r²SCAN run on VN (P-6m2), dissolved Au, rich limits set by the pure elements or spontaneous vacancies, ignoring other compounds (remark: not checked against measurements) finished: equilibrium activation energy for diffusion by the interstitial mechanism, relative to its most stable site (V-rich limit) = 9.26 eV, equilibrium activation energy for diffusion by the interstitial mechanism, relative to its most stable site (N-rich limit) = 11.97 eV
PBEsol on r2SCAN geometries run on N5Ta4 (I4/m, tetragonal), Os dissolved, chemical-potential range limited by precipitation of the pure elements or by vacancies forming spontaneously, without other compounds as competing phases (remark: not checked against measurements) finished: equilibrium activation energy for diffusion by the interstitial mechanism, relative to its most stable site (Ta-rich limit) = 5.80 eV, equilibrium activation energy for diffusion by the interstitial mechanism, relative to its most stable site (N-rich limit) = 6.99 eV
optB86b-vdW on r2SCAN geometries run on RhSi (Pnma), dissolved Al, rich limits set by the pure elements or spontaneous vacancies, ignoring other compounds (remark: not checked against measurements) finished: equilibrium activation energy for diffusion by the interstitial mechanism, relative to its most stable site (Rh-rich limit) = 3.61 eV, equilibrium activation energy for diffusion by the interstitial mechanism, relative to its most stable site (Si-rich limit) = 2.15 eV
RPBE on r2SCAN geometries run on NiSi2 (Fm-3m, cubic), W dissolved, chemical-potential range limited by precipitation of the pure elements or by vacancies forming spontaneously, without other compounds as competing phases (remark: not checked against measurements) finished: equilibrium activation energy for diffusion by the interstitial mechanism, relative to its most stable site (Ni-rich limit) = 4.96 eV, equilibrium activation energy for diffusion by the interstitial mechanism, relative to its most stable site (Si-rich limit) = 4.96 eV